According to r²SCAN+rVV10, the etch step (*N)2SiF2 + H2O(g) → (*N)SiF2(OH) + *NH (H2O breaking the Si-N back bond; once the site has reacted with 1 HF; the site also has a dative bond to *NH2) on β-Si3N4(0001) with 6.0 F and 6.0 NH per nm² (1.50 nm² cell) (remark: one edge is a state of the slab's back) has a calculated thin-slab bandgap (before the etch step, surface states included) of 4.61 eV and a calculated transition-state bandgap of the thin slab with surface states of 4.57 eV. At the HSE06-D3(BJ)//r²SCAN+rVV10 level, the etch step (*O)SiF(CH3)2 + HF(g) → *OH + SiF2(CH3)2(g) (HF breaking the last Si-O back bond) on α-cristobalite SiO2(101) with 4.9 single silanols per nm² (1.63 nm² cell) shows a calculated thin-slab bandgap (before the etch step, surface states included) of 7.30 eV, a highest occupied orbital energy of the initial slab on the absolute vacuum scale of -8.40 eV, a pre-reaction lowest unoccupied energy level of the slab with respect to vacuum of -1.10 eV, a calculated transition-state bandgap of the thin slab with surface states of 7.34 eV, a calculated gap between the highest occupied and lowest unoccupied levels of the thin slab, surface states included, after the step and loss of any gaseous product of 7.75 eV and a highest occupied energy level of the slab relative to vacuum after the reaction step and removal of any gaseous product of -9.19 eV. At the r²SCAN+rVV10 level, the reaction PH2C(CH3)3(g) → PHC(CH3)3* + H* (dissociative adsorption) at the two atoms of one dimer (bare As and bare As) on clean AlAs(001)-c(4×4)β (the dimer is the middle one of its block, 1.28 nm² cell) (remark: its k-points omit Γ, so the gap may be too wide; other bonds change too) shows a calculated HOMO–LUMO gap of the thin slab with adsorbed reaction products (including surface states) of 0.71 eV. At the HSE06-D3(BJ)//r²SCAN+rVV10 level, the etch step (*NH)(*O)SiF2 + HF(g) → (*NH)SiF3 + *OH (HF breaking the Si-O back bond; once the site has reacted with 1 HF) on amorphous Si2N2O with 1.7 NH2, 3.4 OH and 3.4 NH per nm² (at the Si that starts bonded to F at 1.58, F at 1.60, O at 1.62 and N at 1.68 Å, whose 1.62 Å bond breaks, 1.18 nm² cell) (remark: one patch of a glass that a learned potential made; one site of one small amorphous model; the surface is metastable, as it has a lower form) shows a calculated thin-slab bandgap (before the etch step, surface states included) of 5.13 eV, a highest occupied orbital energy of the initial slab on the absolute vacuum scale of -6.18 eV and a pre-reaction lowest unoccupied energy level of the slab with respect to vacuum of -1.05 eV. At the HSE06-D3(BJ)//r²SCAN+rVV10 level, the etch step PF3(g) → F (on 1 In) + PF2 (on 1 As) (PF3 breaking its P-F bond) on bare (110) surface of InAs (1.57 nm² surface cell) (remark: its k-points omit Γ, so the gap may be too wide) shows a calculated thin-slab bandgap (before the etch step, surface states included) of 1.99 eV, a highest occupied orbital energy of the initial slab on the absolute vacuum scale of -5.54 eV, a pre-reaction lowest unoccupied energy level of the slab with respect to vacuum of -3.55 eV and a calculated HOMO–LUMO gap of the thin slab with the reaction products adsorbed, including surface states of 2.01 eV. At the HSE06-D3(BJ)//r²SCAN+rVV10 level, the etch step (*Ge)(*Si)SiCl2 + HCl(g) → (*Ge)SiCl3 + *SiH (HCl breaking the Si-Si back bond; once the site has reacted with 1 HCl) on (2×1)-reconstructed Si0.5Ge0.5(100) surface with each dimer atom terminated by one chlorine atom (1.22 nm² surface cell) (remark: includes the strain of a crowded layer; its k-points omit Γ, so the gap may be too wide; one random arrangement of the alloy) shows a calculated thin-slab bandgap (before the etch step, surface states included) of 1.94 eV, a highest occupied orbital energy of the initial slab on the absolute vacuum scale of -6.59 eV and a pre-reaction lowest unoccupied energy level of the slab with respect to vacuum of -4.65 eV. According to HSE06-D3(BJ)//r²SCAN+rVV10, the reaction AsH3(g) → AsH2* + H* (dissociative adsorption; AsH2 goes to the In atom and H to the P atom) at two top atoms that face each other across a trough (bare In and bare P) on bare InP(110) (1.47 nm² supercell) (remark: its k-points omit Γ, so the gap may be too wide) has a calculated electronic gap of the thin slab model with its surface states prior to the reaction step of 2.37 eV, a top of the slab's occupied states referenced to vacuum before the step of -5.83 eV, a lowest unoccupied energy level of the starting slab with respect to vacuum of -3.46 eV, a calculated transition-state bandgap of the thin slab with surface states included of 2.32 eV and a calculated HOMO–LUMO gap of the thin slab with adsorbed reaction products (including surface states) of 2.28 eV. At the HSE06-D3(BJ)//r²SCAN+rVV10 level, the reaction O-H* + SiMeCl3 → O-SiMeCl2* + HCl (first ligand exchange) on hydroxylated α-Al2O3(0001), with 15.3 bridging OH per nm² (1.37 nm² cell) shows a calculated electronic gap of the thin slab model with its surface states prior to the reaction step of 5.65 eV, a top of the slab's occupied states referenced to vacuum before the step of -6.32 eV, a lowest unoccupied energy level of the starting slab with respect to vacuum of -0.67 eV, a calculated E_gap (thin slab, incl. surface states, after reaction, any gas product removed) of 5.90 eV, a slab HOMO energy vs. vacuum after reaction (any gas-phase product removed) of -6.79 eV and a position of the reacted slab's lowest empty electronic state relative to E_vac after release of any product gas of -0.89 eV. At the HSE06-D3(BJ)//r²SCAN+rVV10 level, the reaction O-H* + O-SiH3* → (O)2SiH2* + H2 (later ligand exchange; following O-H* + SiH3(NiPr2) → O-SiH3* + HNiPr2; the grafted Si is bonded to two O of the surface) on hydroxylated m-HfO2(-111) (2.3 terminal OH nm⁻², 2.3 bridging OH nm⁻²) (1.31 nm² supercell) shows a calculated electronic gap of the thin slab model with its surface states prior to the reaction step of 5.31 eV, a top of the slab's occupied states referenced to vacuum before the step of -7.33 eV, a lowest unoccupied energy level of the starting slab with respect to vacuum of -2.02 eV, a calculated E_gap (thin slab, incl. surface states, after reaction, any gas product removed) of 5.78 eV, a slab HOMO energy vs. vacuum after reaction (any gas-phase product removed) of -7.75 eV and a position of the reacted slab's lowest empty electronic state relative to E_vac after release of any product gas of -1.98 eV. At the HSE06-D3(BJ)//r²SCAN+rVV10 level, the etch step CH2F2(g) → CH2F (on 1 Cu) + F (on 1 Cu), with the surface's Cu-Cu and Cu-Cu formed (CH2F2 breaking its C-F bond) on bare (111) surface of Cu2O (1.24 nm² surface cell) (remark: the saddle covers only a later part of the step; the surface is metastable, as it has a lower form) shows a calculated transition-state bandgap of the thin slab with surface states of 1.77 eV. According to HSE06-D3(BJ)//r²SCAN+rVV10, the reaction OH* + aniline → NHPh* + H2O (surface group's replacement) on amorphous InGaZnO4 with 6.9 × 10¹⁴ OH groups/cm² (1.16 nm² supercell) (remark: one patch of a glass that a learned potential made; other bonds change too) has a calculated E_gap (thin slab, incl. surface states, after reaction, any gas product removed) of 1.91 eV, a slab HOMO energy vs. vacuum after reaction (any gas-phase product removed) of -5.37 eV and a position of the reacted slab's lowest empty electronic state relative to E_vac after release of any product gas of -3.46 eV. According to HSE06-D3(BJ)//r²SCAN+rVV10, the reaction Si-H* + Ta(OEt)5 → Si-Ta(OEt)4* + EtOH (ligand exchange on a hydrogen-ended surface) on Si(100)-(2×1), with one H on each dimer atom (1.18 nm² cell) (remark: its k-points omit Γ, so the gap may be too wide) has a calculated electronic gap of the thin slab model with its surface states prior to the reaction step of 2.12 eV, a top of the slab's occupied states referenced to vacuum before the step of -5.51 eV, a lowest unoccupied energy level of the starting slab with respect to vacuum of -3.39 eV, a calculated E_gap (thin slab, incl. surface states, after reaction, any gas product removed) of 2.13 eV, a slab HOMO energy vs. vacuum after reaction (any gas-phase product removed) of -4.95 eV and a position of the reacted slab's lowest empty electronic state relative to E_vac after release of any product gas of -2.82 eV. At the HSE06-D3(BJ)//r²SCAN+rVV10 level, the reaction NH2* + HCOOH → O2CH* + NH3 (surface group's replacement) on NH2/H-terminated GaN(10-10) (one NH2 per surface Ga, one H per surface N) (0.99 nm² supercell) shows a calculated electronic gap of the thin slab model with its surface states prior to the reaction step of 3.57 eV, a top of the slab's occupied states referenced to vacuum before the step of -5.72 eV, a lowest unoccupied energy level of the starting slab with respect to vacuum of -2.15 eV, a calculated E_gap (thin slab, incl. surface states, after reaction, any gas product removed) of 3.59 eV, a slab HOMO energy vs. vacuum after reaction (any gas-phase product removed) of -6.14 eV and a position of the reacted slab's lowest empty electronic state relative to E_vac after release of any product gas of -2.55 eV. At the HSE06-D3(BJ)//r²SCAN+rVV10 level, the reaction H* + H* → H2(g) (recombinative desorption) at two top atoms that face each other across a trough (Ga-H and P-H) on otherwise bare GaP(110) surface (1.25 nm² supercell) (remark: its k-points omit Γ, so the gap may be too wide) shows a calculated electronic gap of the thin slab model with its surface states prior to the reaction step of 2.26 eV, a top of the slab's occupied states referenced to vacuum before the step of -5.91 eV, a lowest unoccupied energy level of the starting slab with respect to vacuum of -3.64 eV, a calculated transition-state bandgap of the thin slab with surface states included of 2.27 eV, a calculated E_gap (thin slab, incl. surface states, after reaction, any gas product removed) of 2.34 eV and a slab HOMO energy vs. vacuum after reaction (any gas-phase product removed) of -6.04 eV. At the r²SCAN+rVV10 level, the reaction SiH2Cl2(g) + NH2* → NH(SiH2Cl)* + HCl(g) (exchange with a surface group; the two bonds swap partners) at a surface Al atom on otherwise bare AlN(10-10) surface (with H bonded to a neighboring N, cell area 1.23 nm²) (remark: its k-points omit Γ, so the gap may be too wide; the reference surface relaxed to a lower form; the surface rearranged as it relaxed) shows a calculated electronic gap of the thin slab model with its surface states prior to the reaction step of 3.08 eV and a calculated E_gap (thin slab, incl. surface states, after reaction, any gas product removed) of 3.26 eV. According to HSE06-D3(BJ)//r²SCAN+rVV10, the etch step (*Ge)GeF3 + H2O(g) → *GeH + GeF3(OH)(g) (H2O breaking the last Ge-Ge back bond; once the site has reacted with 2 F2) on Ge(111) with a single fluorine atom chemisorbed on each first-layer germanium atom (1.25 nm² surface cell) (remark: an adsorbed atom starts beneath the surface; its k-points omit Γ, so the gap may be too wide; may include the relief of strain in an etched pit; other bonds change too) has a calculated gap between the highest occupied and lowest unoccupied levels of the thin slab, surface states included, after the step and loss of any gaseous product of 1.85 eV, a highest occupied energy level of the slab relative to vacuum after the reaction step and removal of any gaseous product of -7.70 eV and a bottom of the slab's unoccupied states relative to vacuum at the end of the step, with any evolved gas removed of -5.85 eV. At the HSE06-D3(BJ)//r²SCAN+rVV10 level, a neutral P atom on C's site in 4H-SiC(11-20) with hydrogen surface termination (1.07 nm² supercell) (remark: its k-points omit Γ, so the gap may be too wide) shows a calculated gap of the thin slab with its surface states (with P in the third atomic layer) of 0.75 eV, a highest occupied level of the slab (with P in the third atomic layer, relative to vacuum) of -2.62 eV, a lowest unoccupied level of the slab (with P in the third atomic layer, relative to vacuum) of -1.87 eV, a calculated gap of the thin slab with its surface states (with P in the fourth atomic layer) of 0.73 eV, a highest occupied level of the slab (with P in the fourth atomic layer, relative to vacuum) of -2.62 eV and a lowest unoccupied level of the slab (with P in the fourth atomic layer, relative to vacuum) of -1.89 eV. According to HSE06-D3(BJ)//r²SCAN+rVV10, the etch step SF4(g) → F (on 2 Zn) + SF3 (on 1 O) (SF4 breaking its S-F bond) on bare wurtzite ZnO(10-10) (1.34 nm² cell) has a calculated thin-slab bandgap (before the etch step, surface states included) of 2.51 eV, a highest occupied orbital energy of the initial slab on the absolute vacuum scale of -6.72 eV, a pre-reaction lowest unoccupied energy level of the slab with respect to vacuum of -4.22 eV and a calculated HOMO–LUMO gap of the thin slab with the reaction products adsorbed, including surface states of 2.55 eV. According to HSE06-D3(BJ)//r²SCAN+rVV10, the reaction O-H* + SiH2Cl2 → O-SiH2Cl* + HCl (first ligand exchange) on hydroxylated bixbyite In2O3(111) facet with bridging OH groups at a density of 3.4 per square nanometre (1.78 nm² supercell) (remark: the saddle covers only part of the step) has a calculated transition-state bandgap of the thin slab with surface states included of 2.57 eV. According to HSE06-D3(BJ)//r²SCAN+rVV10, the etch step *OH + *OH → *O + H2O(g) (H2O forming from OH and a neighbouring OH; once the site has reacted with 2 HBr) on pristine (110) facet of rutile-phase SnO2 (1.29 nm² surface cell) (remark: sensitive to the slab's thickness; the initial surface may have a lower form) has a calculated thin-slab bandgap (before the etch step, surface states included) of 2.32 eV, a highest occupied orbital energy of the initial slab on the absolute vacuum scale of -8.47 eV and a pre-reaction lowest unoccupied energy level of the slab with respect to vacuum of -6.16 eV. According to HSE06-D3(BJ)//r²SCAN+rVV10, a neutral S atom on Si's site in H-covered Si(001)-2×1, strained by −3.0% in its plane (2.22 nm² cell) (remark: a carrier lies partly on the slab's underside; a state is metallic, and so sensitive to the k-mesh; its electronic state is in doubt; its k-points omit Γ, so the gap may be too wide) has a calculated gap of the thin slab with its surface states (with S in the top atomic layer, without that site's H) of 0.06 eV.